DFT results

single W adatom on 1.5% biaxially tensile-strained Ir(111) by r2SCAN+rVV10 => distance to the nearest Ir atom (at the easiest hop's saddle) 2.28 Å, height above the clean surface's outermost atom (at the easiest hop's saddle) 1.65 Å, Bader charge (at the easiest hop's saddle) 0.85 e, magnitude of its Hirshfeld spin moment (at the easiest hop's saddle) 0.00 μB